Q: What does r2SCAN give for hexagonal InCr<sub>2</sub>C (No. 194)?
A: The bulk modulus is 121 GPa.

Task: estimate the r2SCAN+rVV10 result for CuAu-ordered GaSb<sub>0.5</sub>As<sub>0.5</sub>.
Answer: bulk modulus 64 GPa

Task: estimate the r2SCAN+U result for CdMnO3 (Pnma).
Answer: bulk modulus 198 GPa

Q: What does r2SCAN+U give for monoclinic FeCaO<sub>2</sub> (No. 12)?
A: The bulk modulus is 124 GPa.